Simulation summary

| Formula | Space group | Theory | Lowest ω_opt(Γ) (< 0 if imaginary) [1/cm] | Basal-plane ρ_e-ph at room temperature [uOhm cm] | 300 K lattice-scattering resistivity along c [uOhm cm] | Dimensionless electron–phonon coupling λ_el-ph | Electronic mean free path at room temperature [nm] |
|---|---|---|---|---|---|---|---|
| BaCuGe₂ | R-3m | PBEsol | 96.05 | 22.08 | 36.49 | 0.381 | 8.432 |